Simulation summary

With SevenNet-0 (machine-learned potential), we obtain for Lu₂Sn [P6₃/mmc] an elastic tensor component C11 of 59.26 GPa, an elastic tensor component C12 of 83.62 GPa, an elastic tensor component C13 of 50.73 GPa, an elastic tensor component C33 of 81.21 GPa and an elastic tensor component C44 of 8.04 GPa. With PBEsol+D3(BJ), we obtain for CsRbO₂Cl [Cm] (remark: doubtful: the average over energy may be far from the value at the Fermi level itself, and can even change the other way) a density of states N(E) averaged over approximately EF ± 0.4 eV of 1.068 states/eV per atom. Calculations on MoGeO₂ [C2/m] (-2% biaxial strain in the (010) plane) with DFT-r2SCAN yield a density of states N(E) averaged over approximately EF ± 0.2 eV of 0.328 states/eV per atom, a ⟨vF⟩ of 6.474 10⁵ m/s and an average of the two in-plane principal stresses (tension taken as positive) of -7.212 GPa. With r2SCAN+D3(BJ), we obtain for Zr₂SnS₂Se₄ [P3m1] (+2.4% uniaxial strain along [11-20]) a strain energy per atom of 4.859 meV/atom and a uniaxial normal stress (compression negative) of 2.568 GPa. With DFT-HSE06, we obtain for Hf2Sn [Cmmm] a mean atomic volume of 21.6 Å3/atom. With MVS, we obtain for RbIrS₂ [R3m] a CBM effective mass of 0.47 m_0. With optB88-vdW, we obtain for SrCaCo₄Ge₄ [Cmmm] a density of states N(E) averaged over approximately EF ± 0.2 eV of 0.457 states/eV per atom. With BLYP, we obtain for HgMg₃S₂Se₂ [Pmm2] (remark: doubtful: it includes the strain energy of another functional's geometry) an E_form of -1.13 eV atom⁻¹.